First-principles data

monoclinic HfSe3 (001)/tetragonal InGaP2 (001) [zincblende (100)] interface; r2SCAN+rVV10 with HSE06 band edges; ΔE_v (HfSe3 relative to InGaP2) -0.737 eV; ΔE_c (HfSe3 relative to InGaP2) -1.69 eV
orthorhombic Sb2S3 (100)/cubic InP (100) interface; r2SCAN+rVV10 with HSE06 band edges; ΔE_v (Sb2S3 relative to InP) -0.444 eV; ΔE_c (Sb2S3 relative to InP) -0.0411 eV
orthorhombic TiP2S6 (110)/TiO2 (110) [P42/mnm] interface; r2SCAN+rVV10 with HSE06 band edges; ΔE_v (TiP2S6 relative to TiO2) 1.18 eV; ΔE_c (TiP2S6 relative to TiO2) 0.131 eV
R-3m Sr3P2O8(01-12) on Ia-3 Lu2O3(110); r2SCAN+rVV10 with HSE06 band edges; ΔE_v (Sr3P2O8 relative to Lu2O3) -1.02 eV; ΔE_c (Sr3P2O8 relative to Lu2O3) 0.801 eV